Computed values

| Formula | Symmetry | Method | Electronic DOS in a window of about ±0.4 eV centered on the Fermi energy [states/eV per atom] |
|---|---|---|---|
| VSiC2 | Pm | DFT-PBE | 0.299 |